First-principles data

At the DFT-PBE level, spherocobaltite (cobaltous carbonate) (ferromagnetic order) shows a ΔHf of -1.12 eV per atom. Measurements on CoCO3 (R-3c) find a formation enthalpy of -713 kJ/mol (298 K).
According to PBE+D3(BJ), ordered In0.75Ga0.25Se (space group P3m1, trigonal) (+2% strain along the [11-20] axis, no transverse cell relaxation) (remark: doubtful: the gap is so narrow that the bands may be inverted) has a directional harmonic mean hole mass ⟨1/mh*⟩⁻¹ of 0.089 mₑ.
At the PBE+D3(BJ) level, HfSn3Te8 (space group P-3m1, trigonal) shows a density ρ of 7.145 g/cm^3, a mean distance to the closest neighbouring atom of 2.918 Å, an a-axis lattice constant of 8.374 Å, a c of 5.953 Å and a mean distance between the tellurium site and the 3 closest atoms of 2.974 Å.
According to GW (G0W0 from PBE), Sn2Ge2SSe3 (space group Pm) has a computed smallest direct gap of 1.104 eV.
At the PET-OMat-S (machine-learned potential) level, ordered Ge0.5Sn2.5N4 (space group I-4, tetragonal) shows a ΔHf of 0.24 eV per atom.
According to DFT (LDA), Ti2CS2 (space group I4/mmm, tetragonal) (under 4 GPa) has a volume per atom of 15.0 Å³ per atom.
At the PBEsol+D3 level, In2GaP2As (space group Imm2, orthorhombic) shows a ΔHf of -0.26 eV per atom.
At the mBJ level, ScInO3 (space group R32, rhombohedral) (+3% equibiaxial strain in (0001)) shows an average electron effective mass of 0.48 mₑ.
According to DFT-PBE, LiAgNb2O6 (space group R3, rhombohedral) (+1.2% equibiaxial strain in (0001)) has a perpendicular strain ε⊥ along the (0001) normal of -1.283 %.
According to rev-vdW-DF2, MoVS4 (space group P-6m2, hexagonal) (+2% strain along the [1-100] axis, no transverse cell relaxation) has an electronic density of states near the Fermi level (within about 0.2 eV) of 0.328 states/eV per atom, a DOS spin polarization near EF of -39.15 %, a maximum site-projected spin moment of 0.689 Bohr magnetons, a strain-induced change in total energy of 3.929 meV atom⁻¹ and a longitudinal stress in uniaxial tension (+) or compression (−) of 3.776 GPa.
According to DFT-r2SCAN, BaSrZr2O6 (space group Amm2, orthorhombic) has an average electron effective mass of 0.53 mₑ.
According to DFT-PBEsol, Sc2In2AlN5 (space group R3m, rhombohedral) (-2.25% strain along the [0001] axis, no transverse cell relaxation) has a computed smallest direct gap of 1.611 eV.